DFT results

Compound  expt.  Theory  Remark  Result
Zn0.75Cd0.25Se0.6875Te0.3125/MgS0.375Se0.625 on InP(110)  -  HSE06 with spin–orbit coupling  -  conduction band offset ΔE_c (positive if lower in Zn0.75Cd0.25Se0.6875Te0.3125) 0.592 eV; valence band offset ΔE_v (positive if lower in MgS0.375Se0.625) 1.442 eV; computed band gap of Zn0.75Cd0.25Se0.6875Te0.3125 1.607 eV; computed band gap of MgS0.375Se0.625 3.640 eV
3C-SiC(100)–RhSi interface  -  r2SCAN  -  specific interfacial energy 2.19 J/m²
Ge(110)–Hf3Si2 interface  -  r2SCAN  -  specific interfacial energy 0.99 J/m²
P4/mmm MnAl(001) on P63/mmc BaAgP(10-10)  -  r2SCAN+rVV10  this method failed a lab check: work of separation  interfacial work of separation 1.60 J/m²
orthorhombic V2B3(010) on top of 4H SiC(10-10)  -  r2SCAN+rVV10 with HSE06 band edges  this method failed a lab check: a barrier's change between two metals on one substrate  Φ_Bn 1.43 eV; Φ_Bp 1.71 eV
Si(110)–Pt2Si interface, with Cl segregation  -  r2SCAN with HSE06 band edges  this method failed its lab check  Φ_Bn 0.61 eV; Φ_Bp 0.51 eV
interface of Zn0.75Cd0.25Te with MgSe0.8125Te0.1875 (substrate: GaSb(001))  -  HSE06 with spin–orbit coupling  -  conduction band offset ΔE_c (positive if lower in Zn0.75Cd0.25Te) -0.045 eV; valence band offset ΔE_v (positive if lower in MgSe0.8125Te0.1875) 1.281 eV; computed band gap of Zn0.75Cd0.25Te 1.725 eV; computed band gap of MgSe0.8125Te0.1875 2.961 eV
cubic ZnS(110) covered by orthorhombic YSi(111)  -  r2SCAN+rVV10  this method failed a lab check: work of separation  interfacial work of separation 1.35 J/m²
Ta3N5(011)/Bi(0001) interface  -  r2SCAN+rVV10 with HSE06 band edges  -  Φ_Bn -0.04 eV
Al0.9375Ga0.0625As0.75P0.25/In0.625Ga0.375P on GaAs(110)  -  HSE06 with spin–orbit coupling  -  conduction band offset ΔE_c (positive if lower in Al0.9375Ga0.0625As0.75P0.25) -0.004 eV; valence band offset ΔE_v (positive if lower in In0.625Ga0.375P) -0.214 eV; computed band gap of Al0.9375Ga0.0625As0.75P0.25 1.979 eV; computed band gap of In0.625Ga0.375P 1.761 eV
Pm-3m NiAl(111) on P21/m Zn3Mo2O9(001)  -  r2SCAN+rVV10 with HSE06 band edges  this method failed a lab check: a barrier's change between two metals on one substrate  Φ_Bn 1.18 eV; Φ_Bp 3.23 eV
interface of Al0.1875Ga0.8125N with In0.3125Al0.6875N (substrate: GaN(10−10))  -  HSE06 with spin–orbit coupling  -  conduction band offset ΔE_c (positive if lower in Al0.1875Ga0.8125N) -0.364 eV; computed band gap of Al0.1875Ga0.8125N 3.503 eV
P63/mmc Hf(0001) on I-42d ZnSnP2(101)  -  r2SCAN+rVV10  -  closest atomic contact across the interface 2.48 angstrom; interface dipole potential 0.08 eV
orthorhombic P(010) grown on TiO2(101) (I41/amd)  -  r2SCAN+rVV10 with HSE06 band edges  -  valence band offset ΔE_v (positive if lower in TiO2) 3.38 eV; conduction band offset ΔE_c (positive if lower in TiO2) 0.18 eV
SiGe(110)–Cr3Ge interface  -  r2SCAN with HSE06 band edges  -  Φ_Bn 0.69 eV; Φ_Bp 0.34 eV
Sc2O3(110)/Nb(110) interface  -  r2SCAN+rVV10 with HSE06 band edges  -  Φ_Bn 1.53 eV
WB(112)/Tl(0001) interface  -  r2SCAN+rVV10  -  interfacial work of separation 1.49 J/m²; metal–substrate work of adhesion W_a (not exceeding 2σ_metal) 0.94 J/m²; contact angle θ 0 °; metal–substrate distance 2.37 angstrom
crystalline HfMoC2 gate on ZrO2, interfacial oxygen 7 nm⁻²  -  r2SCAN with HSE06 band edges  a learned potential made the glass; doubtful  Φ_Bp 3.889 eV
monoclinic Ca3WO6(010) covered by tetragonal CoPt(001)  -  r2SCAN+rVV10  -  closest atomic contact across the interface 1.91 angstrom; interface dipole potential 0.89 eV
crystalline Ag3Ti gate on HfSiO4, interfacial oxygen 2 nm⁻²  -  r2SCAN with HSE06 band edges  a learned potential made the glass; doubtful  Φ_Bp 4.265 eV
Fm-3m NiO(100) on F-43m ZnSe(100)  -  r2SCAN+rVV10  -  interfacial work of separation 0.92 J/m²; closest atomic contact across the interface 2.02 angstrom; interface dipole potential -0.75 eV
Fm-3m CoSi2(111) on P4mm PbTiO3(100)  -  r2SCAN+rVV10 with HSE06 band edges  this method failed a lab check: a barrier's change between two metals on one substrate  Φ_Bn 0.39 eV; Φ_Bp 2.47 eV
F-43m InAs(100) on F-43m GaSb(100), fit 2  the interface of GaSb with InAs: valence band offset = 0.51 eV (GaSb's edge is the higher, (001) face)  r2SCAN+rVV10 with dielectric-dependent hybrid r2SCAN band edges  -  valence band offset ΔE_v (positive if lower in GaSb) -0.57 eV
I-42d CdGeAs2(100) on F-43m AlAs(100), fit 2  -  r2SCAN+rVV10 with HSE06 band edges  not checked against measurements  valence band offset ΔE_v (positive if lower in AlAs) 0.64 eV; conduction band offset ΔE_c (positive if lower in AlAs) -0.89 eV